Computed values

Compound & Space group & System & Functional & E$_{vac}$ − E$_{CBM}$ [eV] \\
\hline
SrPdWO6 & P312 & (11-22) surface, ending in half a plane of O over O, half a plane of O and SrPdW, from the bulk band edges & r2SCAN meta-GGA & 5.21 \\